Calculated properties

Bi3Sb (Fm-3m) / PBE (remark: doubtful: it includes the strain energy of another functional's geometry) / energy of mixing from Sb and Bi in the Im-3m structure: 3.712 meV/atom